First-principles data

| Crystal | System | Theory | Remark | Reaction energy with each species adsorbed separately [eV] |
|---|---|---|---|---|
| step NH$_3$* + F* → NH$_2$* + HF* on Ir(211) with a preadsorbed F coverage of 12.8 nm⁻² | slab cell with a surface area of 1.09 nm² | RPBE//rev-vdW-DF2 | not checked against measurements; the layer rearranges into a higher form than its reference, and a lower one may exist; an adsorbed state may be short-lived | 1.30 |
| dissociation of acac* to CH$_3$C(O)CHC(CH$_2$)O* + H* on the NiAl(100) surface with Al termination | acac: acetylacetonate | r²SCAN+rVV10//rev-vdW-DF2 | not checked against measurements | -0.97 |
| conversion of adsorbed CH$_2$CH(CH)O and adsorbed oxygen into adsorbed CHCH(CH)O and adsorbed OH on Rh(100) | - | rev-vdW-DF2 | not checked against measurements | 0.06 |
| the reaction CH3I* → CH3* + I* on Al/Cu-terminated η2-CuAl(001) (axes b < c < a) | - | rev-vdW-DF2 | not checked against measurements | -1.97 |